We ran r2SCAN-D4/SMD//B3LYP-D4 with no outer waters on the aqueous equilibrium [La(H2O)9]³⁺ + C2H4NO2⁻ ⇌ [La(C2H4NO2)(H2O)8]²⁺ + H2O (ligand, in any protonation state: glycinate) (remark: the same calculation in ωB97M-V/SMD missed its lab check; the method's mean absolute error on like measurements is 8.8 log units) and found that its log10 K_assoc at T = 25 °C is 6.5.
We ran ωB97M-V/SMD//B3LYP-D4 with 12 explicit outer waters plus a DLPNO-CCSD(T) correction found without them on the binding of the C2H4NO2⁻ anion to [Zn(H2O)6]²⁺ yielding [Zn(C2H4NO2)(H2O)4]⁺ + 2 H2O in water (ligand, in any protonation state: acetohydroxamate) (remark: the same calculation in ωB97M-V/SMD missed its lab check; the method's mean absolute error on like measurements is 2.3 log units) and found that its log10 K_assoc at T = 25 °C is 8.3.
We ran PBE0-D3(BJ)/SMD//B3LYP-D4 with no outer waters on the inner-sphere complexation of [Ni(H2O)6]²⁺ with F⁻ in water to give [NiF(H2O)5]⁺ and H2O (remark: the same calculation in ωB97M-V/SMD missed its lab check; the method's mean absolute error on like measurements is 8.8 log units) and found that its log10 K_assoc at T = 25 °C is 12.9.
When the aqueous equilibrium [Bi(NH3)3(H2O)3]³⁺ + NH3 + H2O ⇌ [Bi(NH3)4(H2O)4]³⁺ is calculated with r2SCAN-D4/SMD//B3LYP-D4 with 12 explicit outer waters (remark: the same calculation in ωB97M-V/SMD missed its lab check; the method's mean absolute error on like measurements is 1.9 log units), the log10 K_assoc at T = 25 °C is 5.8.
When the reaction [Ir(NH3)3(H2O)3]³⁺ + NH3 ⇌ [Ir(NH3)4(H2O)2]³⁺ + H2O in aqueous solution is calculated with LC-ωPBE-D3(BJ)/SMD//B3LYP-D4 with no outer waters (remark: the same calculation in ωB97M-V/SMD missed its lab check; the method's mean absolute error on like measurements is 8.8 log units), the log10 K_assoc at T = 25 °C is 12.8.
We ran ωB97M-V/SMD//B3LYP-D4 with 12 explicit outer waters on the binding of the HS⁻ anion to [Cu(H2O)6]²⁺ yielding [Cu(HS)(H2O)4]⁺ + 2 H2O in water (ligand, in any protonation state: sulfide) (remark: this method missed its lab check; the method's mean absolute error on like measurements is 1.8 log units) and found that its log10 K_assoc at T = 25 °C is 7.2 and its standard-state reaction Gibbs free energy (25 °C) is -41.2 kJ/mol.
We ran ωB97M-V/SMD//B3LYP-D4 with 12 explicit outer waters on the aqueous 1:1 reaction of [Ru(H2O)6]³⁺ with the SO4²⁻ anion yielding [Ru(SO4)(H2O)5]⁺ plus H2O (ligand, in any protonation state: sulfate) (remark: this method missed its lab check; the method's mean absolute error on like measurements is 1.8 log units; a structure keeps a stray imaginary mode) and found that its log10 K_assoc at T = 25 °C is 4.1 and its standard-state reaction Gibbs free energy (25 °C) is -23.5 kJ/mol.
When the equilibrium [PdCl2(H2O)2](aq) + Cl⁻(aq) ⇌ [PdCl3(H2O)]⁻(aq) + H2O is calculated with DLPNO-CCSD(T)/CBS//B3LYP-D4 plus ωB97M-V/SMD solvation with no outer waters (remark: the same calculation in ωB97M-V/SMD missed its lab check; the method's mean absolute error on like measurements is 9.5 log units), the log10 K_assoc at T = 25 °C is 10.5.
When [Co(H2O)6]²⁺ + C2H2N3⁻ = [Co(C2H2N3)(H2O)5]⁺ + H2O (aqueous) (ligand, in any protonation state: 1,2,4-triazole) is calculated with PBE0-D3(BJ)/SMD//B3LYP-D4 with 12 explicit outer waters (remark: the same calculation in ωB97M-V/SMD missed its lab check; the method's mean absolute error on like measurements is 2.2 log units), the log10 K_assoc at T = 25 °C is 7.0.
We ran ωB97M-V/C-PCM//B3LYP-D4 with no outer waters on the aqueous equilibrium [Ag(H2O)5]⁺ + C5H7O2⁻ ⇌ [Ag(C5H7O2)(H2O)] + 4 H2O (ligand, in any protonation state: acetylacetonate) (remark: the same calculation in ωB97M-V/SMD missed its lab check; a structure keeps a stray imaginary mode) and found that its log10 K_assoc at T = 25 °C is 8.2.
We ran PBE0-D3(BJ)/SMD//B3LYP-D4 with 12 explicit outer waters on the aqueous equilibrium [Cu(H2O)4]⁺ + C6H6NO6³⁻ ⇌ [Cu(C6H6NO6)(H2O)]²⁻ + 3 H2O (ligand, in any protonation state: nitrilotriacetate) (remark: the same calculation in ωB97M-V/SMD missed its lab check; the method's mean absolute error on like measurements is 2.2 log units) and found that its log10 K_assoc at T = 25 °C is 11.4.
We ran ωB97M-V/SMD//B3LYP-D4 with 12 explicit outer waters on the reaction of [Cu(H2O)4]⁺ with C3H6NO2⁻ in water yielding dissolved [Cu(C3H6NO2)(H2O)] plus 3 H2O (ligand, in any protonation state: β-alaninate) (remark: this method missed its lab check; the method's mean absolute error on like measurements is 1.8 log units) and found that its log10 K_assoc at T = 25 °C is 5.7 and its standard-state reaction Gibbs free energy (25 °C) is -32.7 kJ/mol.
When the ligand exchange [Au(H2O)2]⁺ + C3H4N2 → [Au(C3H4N2)(H2O)]⁺ + H2O in water (ligand, in any protonation state: pyrazole) is calculated with ωB97M-V/SMD//B3LYP-D4 with 12 explicit outer waters (remark: this method missed its lab check; the method's mean absolute error on like measurements is 1.8 log units), the log10 K_assoc at T = 25 °C is 9.5 and the standard-state reaction Gibbs free energy (25 °C) is -54.0 kJ/mol.
We ran LC-ωPBE-D3(BJ)/SMD//B3LYP-D4 with no outer waters on Cu(C2H3N3)(H2O)2+ + C2H3N3 = Cu(C2H3N3)2+ + 2 H2O (in water) (ligand, in any protonation state: 1,2,4-triazole) (remark: the same calculation in ωB97M-V/SMD missed its lab check; the method's mean absolute error on like measurements is 8.8 log units) and found that its log10 K_assoc at T = 25 °C is 6.2.
When the formation of the neutral complex [Cd(SO4)(H2O)5] from [Cd(H2O)7]²⁺ and SO4²⁻ with release of 2 H2O in aqueous solution (ligand, in any protonation state: sulfate) is calculated with DLPNO-CCSD(T)/CBS//B3LYP-D4 plus ωB97M-V/SMD solvation with no outer waters (remark: the same calculation in ωB97M-V/SMD missed its lab check; the method's mean absolute error on like measurements is 9.5 log units), the log10 K_assoc at T = 25 °C is 12.1.
When the substitution equilibrium [Y(H2O)8]³⁺ + F⁻ ⇄ [YF(H2O)7]²⁺ + H2O in aqueous medium is calculated with ωB97M-V/SMD//B3LYP-D4 with 12 explicit outer waters (remark: this method missed its lab check; the method's mean absolute error on like measurements is 1.8 log units), the log10 K_assoc at T = 25 °C is 4.5 and the standard-state reaction Gibbs free energy (25 °C) is -25.5 kJ/mol.